DFT results

Crystal & Symmetry & Case & Functional & Result \\
\hline
ZrRb$_{2}$Se$_{3}$ & C2/c & - & r²SCAN+rVV10 & elongation of the equilibrium crystal habit 1.03; flatness of the equilibrium crystal shape 1.27; fraction of the Wulff shape covered by the predominant {hkl} family 22 %; Wulff-shape surface energy Σγ_hkl A$_{hkl}$/ΣA_hkl 0.33 J/m²; energy of formation of a 5 nm nanocrystal -1.496 eV atom⁻¹; equilibrium morphology sphericity 0.94 \\
HgNa$_{2}$SiTe$_{4}$ & I$\bar{4}$2m & point defect Sb$_{\mathrm{Te}}$ & the study of a defect (r²SCAN+rVV10, against HSE06's band edges) & mid-gap defect formation energy in the most favourable chemical-potential limit 1.60 eV \\
SnCu$_{4}$ & I4/m & - & r2SCAN & mean E$_{vac}$ for a set of vacancies 0.55 eV \\
Ni$_{4}$Th$_{3}$Si$_{4}$ & Immm & - & r2SCAN & net magnetization 0.0 μB/atom \\
Zn$_{2}$GeTe$_{4}$(101) surface & I$\bar{4}$2m & - & r²SCAN+rVV10 & EA (semi-local DFT) 4.61 eV; ionization potential (semilocal DFT) 5.26 eV \\
GaTi$_{3}$C & Cmcm & dilute As impurity & r2SCAN & solution energy of As -2.85 eV; solution energy of As referenced to its chemical potential at saturation 0.05 eV; misfit volume of As -1.9 Å^3 \\
Fe(CH6N4S)2(SCN)2 & P-1 & - & r²SCAN+rVV10 & density 1.94 g/cm³; energy above the lowest-energy combination of other phases 222 meV/atom; cohesive energy (E$_{coh}$) 4.06 eV atom⁻¹ \\
TiS$_{2}$ & P$\bar{3}$m1 & - & r2SCAN & net magnetization 0.0 μB/atom \\
NbSe$_{5}$ & P$\bar{1}$ & - & r²SCAN+rVV10 & computed VBM–CBM gap 0.5 eV \\
Au$_{3}$RbSe$_{2}$ & P$\bar{3}$m1 & - & r²SCAN+rVV10 & shear modulus of elasticity 9 GPa; Young modulus 23 GPa \\
ilmenite SnMgO$_{3}$ & - & - & G₀W₀@r²SCAN, before the exciton & computed E$_{g}$ (G0W0, no excitonic correction) 5.33 eV \\
anti-K2NiF4-type Ca$_{4}$As$_{2}$O & - & - & r2SCAN & density 3.42 g/cm³; energy above the lowest-energy combination of other phases -51 meV/atom; cohesive energy (E$_{coh}$) 4.37 eV atom⁻¹ \\
Bi$_{4}$Pd$_{4}$Zr$_{3}$ & I$\bar{4}$2m & - & r2SCAN & density 9.54 g/cm³; energy above the lowest-energy combination of other phases -30 meV/atom; cohesive energy (E$_{coh}$) 4.47 eV atom⁻¹ \\
BaP$_{3}$ & C2/m & - & r2SCAN & enthalpy of formation -0.8 eV atom⁻¹ \\
Cr$_{3}$Ta$_{3}$N & Fd$\bar{3}$m & compare: mixture & RPBE against the same mixture relaxed again & E$_{RPBE}$(compound) − E$_{RPBE}$(competing-phase mixture) -58 meV/atom \\
η-Zn$_{2}$Hf$_{4}$N & - & - & r²SCAN+rVV10 & K$_{0}$ 153 GPa \\